NbMo4Si (#38), [001] axis strained uniaxially by -1% | PET-OMat-S (machine-learned potential) | volume: 15.6 A^3/atom
AuSn2In (I4/mmm), on the lattice of AuAg2In | AM05 | calculated bandgap energy: 0.00 eV
post-perovskite CaRuO3 | DFT (LDA) (remark: doubtful: it includes the strain energy of another functional's geometry) | heat of formation: -2.18 eV atom⁻¹
IrPt2Cu (#47) | optB88-vdW (remark: without LO-TO splitting) | highest optical phonon frequency at Γ: 191 cm-1
Sr3Cu2Mg2P4 (#164) | PET-OMAD-S (machine-learned potential) | volume: 21.2 A^3/atom
Ta2AsP (#8) | BEEF-vdW | heat of formation: -0.69 eV atom⁻¹
B4PAsSb2 (#25) | DFT (r2SCAN) | hole effective mass (harmonic mean over directions): 0.224 mₑ
Nb3MoS8 (R3m) | GFN1-xTB (tight binding) (remark: doubtful: it relaxed to a cell whose proportions differ from the given one's by over 8%) | volume: 16.2 A^3/atom
CoNiCuAl3 (#156), under biaxial strain of +0.8% in the (11-20) plane | DFT (r2SCAN) | lattice strain Δd/d_0 of the (11-20) planes: -0.497 %
In2Ga3Sb5 (I-4m2) | DFT-PBEsol | heat of formation: -0.09 eV atom⁻¹
Cu6Al2B (Fm-3m) | DFT-PBEsol | volume: 11.8 A^3/atom
Zn3CoN (#123), [001] axis strained uniaxially by -2% | DFT (r2SCAN) (remark: without LO-TO splitting) | highest optical phonon frequency at Γ: 815 cm-1
CoNi7 (#225) | DFT-PBEsol | a: 6.927 angstrom | theoretical density: 9.390 g/cc | average nearest-neighbour interatomic distance: 2.449 angstrom
BiSb3S6 (#8) | PET-OMAD-S+D3(BJ) (machine-learned potential) (remark: without LO-TO splitting) | highest optical phonon frequency at Γ: 292 cm-1
Ca5NbO6 (#12) | DFT (r2SCAN) (remark: doubtful: a missing or small moment may come from starting with too little spin, or none) | DOS within ~0.4 eV of E_F: 0.507 states/eV per atom
La4AuGa (P4/mmm) | SG4 | heat of formation: -0.42 eV atom⁻¹